DFT results

r2SCAN predicts that cadmium(II) selenide (CdSe) [P6_3mc, hexagonal] (wurtzite, (0001)[1-100] shear, all other stress components relaxed) has an interatomic distance of the most elongated Cd-Se neighbor pair at 0% applied shear strain of 2.659 Å, an interatomic distance of the most elongated Cd-Se neighbor pair at 1.4% applied shear strain of 2.659 Å, an interatomic distance of the most elongated Cd-Se neighbor pair at 3.5% applied shear strain of 2.660 Å, an interatomic distance of the most elongated Cd-Se neighbor pair at 7% applied shear strain of 2.663 Å, an interatomic distance of the most elongated Cd-Se neighbor pair at 10.5% applied shear strain of 2.668 Å and an interatomic distance of the most elongated Cd-Se neighbor pair at 14% applied shear strain of 2.677 Å.